crystal & space group & system & theory & remark & result \\
\hline
HfCl2Br2 & P2/c & La substituting for Hf, 1 in 6 & r2SCAN+rVV10 & - & net spin magnetic moment per cell 1 μ_B; largest local magnetic moment (spin contribution) 0.440 μ_B \\
beta-FeO4S & - & neutral Li at an interstitial site, 48-atom host supercell & SOGGA & - & net spin magnetic moment per cell 31 μ_B; largest local magnetic moment (spin contribution) 3.532 μ_B \\
tetragonal GeNa2O5Ti & P4/nmm, tetragonal & neutral H at an interstitial site, 36-atom host supercell & vdW-DF & - & net spin magnetic moment per cell 1 μ_B; largest local magnetic moment (spin contribution) 0.773 μ_B \\
In4Se3S & - & neutral In vacancy (site 3 of 8) in a sheet, 32-atom cell & DFT-PBEsol & doubtful: the cells may differ in a second way, such as a distortion that only some of them made, so their differences needn't come from the stated change & net spin magnetic moment per cell 0.333 μ_B; largest local magnetic moment (spin contribution) 0.027 μ_B \\
WMo3S4Se4 & P-6m2 & neutral Se-on-Mo antisite (next to 6 S), 36-atom cell & r2SCAN+D3(BJ) & doubtful & net spin magnetic moment per cell 0.125 μ_B; largest local magnetic moment (spin contribution) 0.053 μ_B \\
monoclinic AsGaNa & C2/m, monoclinic & neutral Na monovacancy, 36-atom host supercell & DFT-HSE06 & doubtful: the k-mesh, or the interpolation on it, may be too coarse & net spin magnetic moment per cell 1 μ_B; largest local magnetic moment (spin contribution) 0.045 μ_B \\
orthorhombic I5LiNa4 & Immm, orthorhombic & neutral I monovacancy (site 3 of 3), 50-atom host supercell & optB88-vdW & - & net spin magnetic moment per cell 1 μ_B; largest local magnetic moment (spin contribution) 0.140 μ_B \\
orthorhombic GaO4Ta & Pnc2, orthorhombic & neutral Ga monovacancy, 24-atom host supercell & r2SCAN+D3(BJ)-ATM & - & net spin magnetic moment per cell 3 μ_B; largest local magnetic moment (spin contribution) 0.705 μ_B \\
orthorhombic BaSi2 & Pnma, orthorhombic & Re substitutional on Si (site 2 of 3), site fraction 1/16 & revTPSS & - & net spin magnetic moment per cell 1.034 μ_B; largest local magnetic moment (spin contribution) 0.646 μ_B \\
K3ScCl6 & R-3 & Ti substituting for Sc, 1 in 4 & DFT-PBEsol & - & net spin magnetic moment per cell 1 μ_B; largest local magnetic moment (spin contribution) 0.827 μ_B \\
monoclinic Al4O7Sr & C2/c, monoclinic & Te substitutional on Al (site 1 of 2), site fraction 1/8 & r2SCAN+D3(BJ)-ATM & - & net spin magnetic moment per cell 1 μ_B \\
fergusonite YNbO4 & C2/c & Ga substituting for Nb, 1 in 4 & DFT (LDA) & - & net spin magnetic moment per cell 2 μ_B; largest local magnetic moment (spin contribution) 0.363 μ_B \\